Calculated properties

Q: What does GFN1-xTB (tight binding) give for ordered Si<sub>0.5</sub>Sn<sub>0.5</sub> (No. 51) (biaxial ε<sub>∥</sub> = -1.5%, (001) plane)?
A: The volume is 26.6 Å³ per atom.

Q: What does DFT-PBE give for NbTaV<sub>2</sub>O<sub>8</sub> (No. 47)?
A: The volume is 11.2 Å³ per atom.